Simulation summary

tetragonal NbRu₄TaTi₂ (space group P4/mmm, no. 123), +1.6% biaxial strain in the (001) plane; PBE; mean biaxial stress (tension positive) 4.403 GPa
PdSeS (space group Pca21), +1.6% biaxial strain in the (001) plane; rev-vdW-DF2; mean biaxial stress (tension positive) 1.255 GPa
scheelite lanthanum niobate, +3% biaxial strain in the (001) plane, other dimensions held; PBEsol; mean biaxial stress (tension positive) 7.902 GPa
SiO2 (space group P6222), +3% biaxial strain in the (10-10) plane, other dimensions held; PBE; mean biaxial stress (tension positive) 8.587 GPa
orthorhombic HfNbO₄ (space group Pmmn, no. 59), +1.5% biaxial strain in the (001) plane; PBE; mean biaxial stress (tension positive) 7.885 GPa
monoclinic Ge₅N₈Si (space group Pm, no. 6), +1.5% biaxial strain in the (010) plane, other dimensions held; r2SCAN; mean biaxial stress (tension positive) 7.315 GPa
orthorhombic perovskite strontium hafnate (space group Pnma, no. 62), +3.6% biaxial strain in the (001) plane; PBEsol; mean biaxial stress (tension positive) 9.547 GPa
tetragonal BiIn₂Sb (space group P4mm, no. 99), -1.2% biaxial strain in the (110) plane; PBE+D3(BJ); mean biaxial stress (tension positive) -0.832 GPa
tetragonal BaCaO₆Ti₂ (space group P4/mmm, no. 123), +3% biaxial strain in the (001) plane; PBEsol; mean biaxial stress (tension positive) 9.842 GPa
tetragonal BaCaO₆Sn₂ (space group P4/mmm, no. 123), -2.4% biaxial strain in the (001) plane; LDA; mean biaxial stress (tension positive) -10.24 GPa
tetragonal FeMnNi₆ (space group P4/mmm, no. 123), +1.5% biaxial strain in the (100) plane, other dimensions held; PBE (remark: doubtful); mean biaxial stress (tension positive) 5.759 GPa
orthorhombic Al₄GaSb₅ (space group Imm2, no. 44), -2.25% biaxial strain in the (010) plane, other dimensions held; PBEsol; mean biaxial stress (tension positive) -3.184 GPa
orthorhombic AuSbSn₈ (space group C222, no. 21), +4.5% biaxial strain in the (100) plane; PBE; mean biaxial stress (tension positive) 2.243 GPa
CuS (space group P42/mmc), +3% biaxial strain in the (001) plane, other dimensions held; PBEsol (remark: doubtful); mean biaxial stress (tension positive) 4.393 GPa
hexagonal As₂Ni₆P (space group P6̄, no. 174), +2.25% biaxial strain in the (0001) plane; r²SCAN+rVV10; mean biaxial stress (tension positive) 4.410 GPa
cubic In (indium) (space group I4̄3d, no. 220), -2% biaxial strain in the (001) plane; PBEsol; mean biaxial stress (tension positive) -0.629 GPa
Ag2CuSn (space group P21/m), +1.2% biaxial strain in the (001) plane; PBE; mean biaxial stress (tension positive) 0.539 GPa
tetragonal As₂Ga₄InSb₃ (space group I4̄m2, no. 119), +2.4% biaxial strain in the (001) plane, other dimensions held; PBEsol; mean biaxial stress (tension positive) 2.627 GPa
orthorhombic O₁₀RuV₂W (space group Pmn2₁, no. 31), +3% biaxial strain in the (001) plane; r2SCAN; mean biaxial stress (tension positive) 3.972 GPa
orthorhombic Ba₄HfO₁₂Ti₂Zr (space group Amm2, no. 38), +2% biaxial strain in the (100) plane, other dimensions held; PBE; mean biaxial stress (tension positive) 5.368 GPa
InAl3O6 (space group R3), +2.4% biaxial strain in the (0001) plane, other dimensions held; PBEsol; mean biaxial stress (tension positive) 12.23 GPa
tetragonal BaO₆SrZr₂ (space group P4/mmm, no. 123), +2% biaxial strain in the (001) plane, other dimensions held; PBEsol; mean biaxial stress (tension positive) 7.300 GPa
RbFeF4 (space group P4/mmm), +3% biaxial strain in the (001) plane; r2SCAN; mean biaxial stress (tension positive) 4.110 GPa
orthorhombic Ag₃Au₃Sn₂ (space group Amm2, no. 38), -3.6% biaxial strain in the (001) plane, other dimensions held; PBE; mean biaxial stress (tension positive) -8.358 GPa
trigonal Ga₄S₂SeTe (space group P3m1, no. 156), -3.6% biaxial strain in the (0001) plane, other dimensions held; PBE+D3(BJ); mean biaxial stress (tension positive) -5.090 GPa
cubic AlCuRu (space group F4̄3m, no. 216), +3% biaxial strain in the (111) plane, other dimensions held; RPBE (remark: doubtful); mean biaxial stress (tension positive) 7.281 GPa
trigonal BaO₉Sr₂Ti₃ (space group P3̄m1, no. 164), +2% biaxial strain in the (11-20) plane, other dimensions held; PBEsol; mean biaxial stress (tension positive) 8.029 GPa
trigonal Hg₂Sb₂Te₅ (space group P3̄m1, no. 164), +2% biaxial strain in the (0001) plane; PBE+D3(BJ); mean biaxial stress (tension positive) 1.145 GPa
tetragonal SZO (space group I4/mcm, no. 140), +2.4% biaxial strain in the (001) plane; PBEsol; mean biaxial stress (tension positive) 6.459 GPa
hexagonal Laves phase Al₂Hf, +3% biaxial strain in the (0001) plane, other dimensions held; r2SCAN; mean biaxial stress (tension positive) 8.438 GPa
monoclinic GaIn₄Sb₅ (space group Cm, no. 8), -2.4% biaxial strain in the (001) plane; PBE; mean biaxial stress (tension positive) -1.706 GPa
orthorhombic Ag₃Sn, +2.4% biaxial strain in the (001) plane, other dimensions held; PBEsol; mean biaxial stress (tension positive) 4.497 GPa